| Crystal | Symmetry | System | Method | Remark | Result |
|---|---|---|---|---|---|
| Ti4Al2CN(10-10) surface | P-3m1 | 13.0 Å thick | DFT (PBEsol) | - | density of states within about 0.2 eV of the Fermi energy 0.644 states/eV per atom |
| MoAs2(100) surface | C2/m | 3.9 Å thick | DFT-LDA | - | density of states within about 0.2 eV of the Fermi energy 0.707 states/eV per atom |
| MnGe(001) surface | P213 | 7.0 Å thick | DFT-LDA | - | density of states within about 0.2 eV of the Fermi energy 0.805 states/eV per atom; spin polarization near the Fermi level -11.89 %; largest on-site spin moment 2.745 μ_B |
| W | Im-3m | (110) surface, 6.7 Å film | WC | - | density of states within about 0.2 eV of the Fermi energy 0.898 states/eV per atom |
| AlCu | - | thin film exposing the (11-20) face, ~8 Å thick, outermost Al replaced by Sn | DFT (PBEsol) | doubtful | density of states within about 0.2 eV of the Fermi energy 0.340 states/eV per atom |
| Pt3Cd | Pm-3m | (111) surface, 9.2 Å film | DFT (PBEsol) | - | density of states within about 0.2 eV of the Fermi energy 1.028 states/eV per atom |
| InBi(100) surface | P4/nmm | 9.8 Å thick | DFT (PBEsol) | doubtful | density of states within about 0.2 eV of the Fermi energy 0.407 states/eV per atom |
| VW(010) surface | Cmmm | 8.8 Å thick | DFT (PBEsol) | - | density of states within about 0.2 eV of the Fermi energy 0.898 states/eV per atom |
| rock salt YSe(001) surface | - | 17.1 Å thick | r2SCAN meta-GGA | - | density of states within about 0.2 eV of the Fermi energy 0.442 states/eV per atom |
| HfWN2(11-20) surface | P-6m2 | 3.7 Å thick | DFT-LDA | - | density of states within about 0.2 eV of the Fermi energy 0.595 states/eV per atom |
| body-centered cubic Mo(110) surface | - | 11.1 Å thick | DFT (PBE) | - | density of states within about 0.2 eV of the Fermi energy 0.817 states/eV per atom |
| FeB-type TiSi(100) surface | - | 6.5 Å thick | DFT-LDA | doubtful | density of states within about 0.2 eV of the Fermi energy 0.552 states/eV per atom |
| InAlNSb | P3m1 | - | DFT-LDA | - | density of states within about 0.2 eV of the Fermi energy 0.238 states/eV per atom |
| C40 NbSi2 | P6222 | - | rSCAN | - | density of states within about 0.2 eV of the Fermi energy 0.364 states/eV per atom |
| PdNiGe2 | P21/m | - | vdW-DF | - | density of states within about 0.2 eV of the Fermi energy 0.315 states/eV per atom |
| VMo3 | Cmmm | (010) surface, 8.8 Å film | DFT (PBEsol) | - | density of states within about 0.2 eV of the Fermi energy 0.874 states/eV per atom |
| CoPt2NiSi2 | R3m | - | DFT (PBEsol) | - | density of states within about 0.2 eV of the Fermi energy 0.329 states/eV per atom |
| W3GeSi5 | Fmm2 | - | optB88-vdW | doubtful | density of states within about 0.2 eV of the Fermi energy 0.095 states/eV per atom |
| FeB-type LaSi(010) surface | - | 6.0 Å thick | r2SCAN meta-GGA | - | density of states within about 0.2 eV of the Fermi energy 1.001 states/eV per atom |
| InAlAsSb(11-20) surface | R3m | 5.8 Å thick | DFT (PBEsol) | doubtful: the cell's symmetry or starting geometry may have kept it from a lower structure | density of states within about 0.2 eV of the Fermi energy 0.401 states/eV per atom |
| RuCuAl2(110) surface | Cmme | 8.7 Å thick | DFT (PBEsol) | - | density of states within about 0.2 eV of the Fermi energy 0.523 states/eV per atom |
| fcc Ti | - | - | DFT-LDA | - | density of states within about 0.2 eV of the Fermi energy 1.671 states/eV per atom; Fermi velocity averaged over the Fermi surface 3.583 10⁵ m/s |
| Al2Cu | C2/m | (100) surface, 20.1 Å film | DFT (PBE) | - | density of states within about 0.2 eV of the Fermi energy 0.336 states/eV per atom |
| Ru2FePb(110) surface | Fm-3m | 6.6 Å thick | r2SCAN meta-GGA | - | density of states within about 0.2 eV of the Fermi energy 0.738 states/eV per atom; spin polarization near the Fermi level -11.00 %; largest on-site spin moment 3.358 μ_B |